Calculated properties

We ran r2SCAN+rVV10 on Al₂TeO₆ in P3̄1m, No. 162 and found that its ΔH_f is -2.4 eV/atom.

We ran r2SCAN meta-GGA on K₅NO₄(NO₃)₂ in Imm2, No. 44 and found that its magnetic moment per atom is 0.0 μB/atom.

We ran r2SCAN meta-GGA on Li₂BaSiTe₄ in I4̄2m, No. 121 and found that its magnetic moment per atom is 0.0 μB/atom.

We ran r2SCAN on H/Ge(111) and found that its ionization energy is 4.34 eV and its χ is 3.98 eV.